Calculated properties

With r2SCAN, we obtain for rhombohedral K2Ca2NClF2 (R-3m) a calculated density of 2.71 g/cc, an E_hull (compound itself excluded from the hull) of 76 meV/atom and an E_coh of 4.06 eV per atom.
With r2SCAN+rVV10, we obtain for SrAs3 (C2/m) a calculated density of 5.19 g/cc, an E_hull (compound itself excluded from the hull) of -49 meV/atom, an E_coh of 3.53 eV per atom and a density of states at the Fermi level of 0.06 per eV per atom.
With r2SCAN+U+rVV10, we obtain for FeSeF7 (P21) a calculated density of 3.23 g/cc and an E_hull (compound itself excluded from the hull) of 30 meV/atom.
Calculations on hexagonal ScAg3GaBi3 (P63/mmc) with r2SCAN+rVV10 yield a calculated density of 9.25 g/cc, an E_hull (compound itself excluded from the hull) of 244 meV/atom, an E_coh of 3.04 eV per atom and a density of states at the Fermi level of 0.45 per eV per atom.
Calculations on triclinic La4BiSbO10 (P-1) (no spin) with r2SCAN+rVV10 yield a calculated density of 6.92 g/cc and an E_coh of 6.15 eV per atom.
With r2SCAN+rVV10, we obtain for AgBi2Te4 (Pm) a calculated density of 7.75 g/cc, an E_coh of 2.81 eV per atom and a density of states at the Fermi level of 0.043 per eV per atom.
With r2SCAN+rVV10, we obtain for orthorhombic Nd2Pd3Sb4 (Pcca) a calculated density of 8.81 g/cc, an E_hull (compound itself excluded from the hull) of 2 meV/atom and a density of states at the Fermi level of 0.44 per eV per atom.
Calculations on SnGeO (Cmcm) with r2SCAN+rVV10 yield a calculated density of 6.09 g/cc, an E_hull (compound itself excluded from the hull) of 63 meV/atom, an E_coh of 4.37 eV per atom and a density of states at the Fermi level of 0.03 per eV per atom.
Calculations on triclinic CaMnO(SeO3) (P-1) with r2SCAN+U yield a calculated density of 3.86 g/cc and an E_hull (compound itself excluded from the hull) of 107 meV/atom.
With r2SCAN, we obtain for merenskyite (PdTe2) a calculated density of 7.99 g/cc, an E_hull (compound itself excluded from the hull) of -54 meV/atom, an E_coh of 3.21 eV per atom and a density of states at the Fermi level of 0.47 per eV per atom. As measured, it has a density of 8.33 g/cm³ (Cd(OH)2 (C6) type, single crystal, pycnometry).
With r2SCAN+rVV10, we obtain for tetragonal Ba2Mn2BeAs2Te2 (P-4m2) a calculated density of 5.70 g/cc, an E_hull (compound itself excluded from the hull) of 98 meV/atom and an E_coh of 3.99 eV per atom.
With r2SCAN+U, we obtain for monoclinic GaTiO3 (P21/m) a calculated density of 3.63 g/cc and an E_hull (compound itself excluded from the hull) of 162 meV/atom.
With r2SCAN+rVV10, we obtain for rhombohedral BiRuO5 (R-3c) a calculated density of 7.91 g/cc, an E_hull (compound itself excluded from the hull) of 292 meV/atom, an E_coh of 4.14 eV per atom and a density of states at the Fermi level of 0.29 per eV per atom.
With r2SCAN, we obtain for Li4CrSi5N10 (Cm) a calculated density of 3.05 g/cc, an E_hull (compound itself excluded from the hull) of 90 meV/atom and an E_coh of 5.13 eV per atom.
Calculations on tetragonal Li3BaHoO4 (P-42m) with r2SCAN yield a calculated density of 4.73 g/cc and an E_hull (compound itself excluded from the hull) of 199 meV/atom.
With r2SCAN, we obtain for rhombohedral Mg2ScTi3S8 (R-3m) a calculated density of 2.88 g/cc, an E_hull (compound itself excluded from the hull) of 56 meV/atom, an E_coh of 4.92 eV per atom and a density of states at the Fermi level of 0.18 per eV per atom.
With r2SCAN, we obtain for triclinic ZnPdScF7 (P1) a calculated density of 4.45 g/cc, an E_hull (compound itself excluded from the hull) of 19 meV/atom and an E_coh of 4.46 eV per atom.
Calculations on triclinic Li2C2O4·8H2O (P-1) with r2SCAN yield a calculated density of 1.72 g/cc, an E_hull (compound itself excluded from the hull) of 47 meV/atom and an E_coh of 3.99 eV per atom.
Calculations on tetragonal BaLaMn2O5 (P4/nmm) with r2SCAN+U yield a calculated density of 6.20 g/cc, an E_hull (compound itself excluded from the hull) of -33 meV/atom and a density of states at the Fermi level of 0.06 per eV per atom.
Calculations on hexagonal Pt2In2Te5 (P63/mmc) with r2SCAN+rVV10 yield a calculated density of 8.81 g/cc, an E_hull (compound itself excluded from the hull) of 47 meV/atom, an E_coh of 3.75 eV per atom and a density of states at the Fermi level of 0.34 per eV per atom.
Calculations on monoclinic LaSc2NbS6 (P21/c) with r2SCAN+rVV10 yield a calculated density of 4.01 g/cc, an E_hull (compound itself excluded from the hull) of 69 meV/atom and an E_coh of 5.84 eV per atom.
With r2SCAN, we obtain for Na2BaMgI6 (P21) a calculated density of 4.21 g/cc, an E_hull (compound itself excluded from the hull) of 31 meV/atom and an E_coh of 2.90 eV per atom.
Calculations on tetragonal RhTaO4 (I41md) with r2SCAN yield a calculated density of 8.58 g/cc, an E_hull (compound itself excluded from the hull) of 12 meV/atom and an E_coh of 6.31 eV per atom.
With r2SCAN, we obtain for cubic CrBe3 (Pm-3m) a calculated density of 3.78 g/cc, an E_hull (compound itself excluded from the hull) of 134 meV/atom, an E_coh of 3.80 eV per atom and a density of states at the Fermi level of 0.23 per eV per atom.
With r2SCAN+rVV10, we obtain for hexagonal TiVO4(NO3) (P63mc) a calculated density of 2.61 g/cc, an E_hull (compound itself excluded from the hull) of 161 meV/atom and an E_coh of 5.28 eV per atom.
With r2SCAN, we obtain for orthorhombic YPdGe (Pnma) a calculated density of 7.62 g/cc, an E_hull (compound itself excluded from the hull) of 15 meV/atom, an E_coh of 5.07 eV per atom and a density of states at the Fermi level of 0.45 per eV per atom.
With r2SCAN, we obtain for rhombohedral Ca3Ru (R-3m) a calculated density of 2.40 g/cc, an E_hull (compound itself excluded from the hull) of 135 meV/atom, an E_coh of 3.00 eV per atom and a density of states at the Fermi level of 0.75 per eV per atom.
Calculations on tetragonal YAgOTe (P4/nmm) with r2SCAN yield a calculated density of 6.92 g/cc, an E_hull (compound itself excluded from the hull) of 36 meV/atom and an E_coh of 5.06 eV per atom.
Calculations on monoclinic Co2GeTe5 (P2/m) with r2SCAN+rVV10 yield a calculated density of 7.11 g/cc, an E_hull (compound itself excluded from the hull) of 26 meV/atom, an E_coh of 3.46 eV per atom and a density of states at the Fermi level of 0.35 per eV per atom.
With r2SCAN, we obtain for tetragonal Cs5KAsI3 (P4/nmm) a calculated density of 4.24 g/cc, an E_hull (compound itself excluded from the hull) of 27 meV/atom and an E_coh of 2.31 eV per atom.
With r2SCAN, we obtain for rhombohedral SiI2 (R-3) a calculated density of 3.40 g/cc, an E_hull (compound itself excluded from the hull) of 26 meV/atom and an E_coh of 2.75 eV per atom.
Calculations on orthorhombic GeRuO4 (Cmcm) with r2SCAN yield a calculated density of 5.66 g/cc, an E_hull (compound itself excluded from the hull) of 182 meV/atom and an E_coh of 4.91 eV per atom.